DFT results

At the r2SCAN level, niobium selenide (Nb$_{3}$Se$_{4}$) [P6$_{3}$/m, No. 176] shows a lattice vibrational free energy at 50 K of 33 meV/atom, a lattice vibrational free energy at 100 K of 30 meV/atom, a lattice vibrational free energy at 200 K of 13 meV/atom, a lattice vibrational free energy at 298 K of -15 meV/atom, a lattice vibrational free energy at 600 K of -142 meV/atom and a lattice vibrational free energy at 1000 K of -370 meV/atom. At the r2SCAN level, strontium silver oxide (SrAgO$_{2}$) [C2/m, No. 12] shows a frequency of the highest phonon mode of 571 cm-1, a frequency of the highest longitudinal optical (LO) mode at the Γ point of 571 cm-1, a mean phonon frequency of 250 cm-1, a Debye temperature from the first moment of the phonon density of states of 479 K, a largest gap in the phonon spectrum of 32 cm-1 and a zero-point vibrational energy (ZPVE) of 46.4 meV/atom.